mTASK predicts that LiNCO in Cmcm, orthorhombic has a calculated band gap of 7.69 eV.

TASK predicts that C3Se8 in P-1 (at 1 GPa) has a calculated band gap of 1.42 eV.

r2SCAN+rVV10 predicts that Pb<sub>2</sub>As<sub>2</sub>S<sub>3</sub>Po<sub>2</sub> in P-3m1, trigonal has a calculated band gap of 0.20 eV.

HSE06 hybrid DFT predicts that Mn<sub>5</sub>WSc<sub>4</sub> in P4/mmm, tetragonal (spin-unpolarized) has a calculated band gap of 0.00 eV.

vdW-DF2 predicts that Pt<sub>3</sub>Y<sub>2</sub>Ca in P4/mmm, tetragonal (lattice parameters set to CaSc<sub>2</sub>Pt<sub>3</sub> values) has a calculated band gap of 0.00 eV.

M06-HF predicts that Ga<sub>2</sub>InTeSe<sub>2</sub> in P3m1, trigonal has a calculated band gap of 5.52 eV.

GGA-PBEsol predicts that FeTi<sub>4</sub>Zr<sub>2</sub>As<sub>2</sub> in Amm2, orthorhombic (lattice parameters set to Hf<sub>4</sub>Zr<sub>2</sub>FeAs<sub>2</sub> values) has a calculated band gap of 0.00 eV.

HSE06 hybrid DFT gives Zn<sub>3</sub>Au<sub>5</sub>PdMg<sub>3</sub> in Imm2, orthorhombic a calculated band gap of 0.00 eV.